Simulation summary

When the (100) face of orthorhombic TiV5 (Cmmm) (6.5 Å thick film) is calculated with optB88-vdW (remark: doubtful: it includes the strain energy of another functional's geometry), the surface formation energy is 2.51 J m-2. When a slab cut parallel to the (010) plane of BeZnSe2 (slab thickness ca. 8 Å, Miller indices {110} in the underlying cubic lattice, Te substitution at the outermost Se positions) is calculated with HSE12s, the ionisation energy is 5.11 eV.